Simulation summary

At the mBEEF level, Sb substituting for Hg in Li2HgBr4 (P-42m) (1 in 4) (remark: doubtful: it includes the strain energy of another functional's geometry) shows an energy of substitution of 1.82 eV.

According to DFT (PBEsol), a Ge-for-Si substitution (site 2 of 2) in barium disilicide (C2/m, No. 12) (1/16 substitution) has an energy of substitution of -0.15 eV.

According to DFT (PBEsol), Pb substituting for Ti (site 2 of 2) in Ti4MnSe8 (R-3m) (1 in 16) (remark: doubtful) has an energy of substitution of 3.55 eV.

According to PBEsol+D3(BJ), an As-for-Se substitution (10-fold site) in Bi2Sr2O2Se3 (C2/m, No. 12) (1/9 substitution) (remark: doubtful: it includes the strain energy of another functional's geometry) has an energy of substitution of 1.93 eV.

According to r²SCAN+rVV10, a Br-for-Te substitution (site 6 of 6) in Mo3HfSe2Te6 (P3m1, No. 156) (1/24 substitution) has an energy of substitution of -1.48 eV.

According to DFT (PBEsol), an In-for-Ge substitution (site 1 of 3) in Ge3Si3C4 (Imm2, No. 44) (1/15 substitution) (remark: doubtful: it relaxed to a cell whose proportions differ from the given one's by over 8%) has an energy of substitution of 0.62 eV.

According to rVV10, a S-for-Se substitution (site 5 of 8) in PtSn2TaSe8 (P3m1, No. 156) (1/32 substitution) has an energy of substitution of -0.14 eV.

At the r²SCAN+rVV10+SOC level, Te substituting for Sb (site 2 of 2) in GaAl3P2Sb2 (Cm) (1 in 12) (remark: doubtful) shows an energy of substitution of 0.21 eV.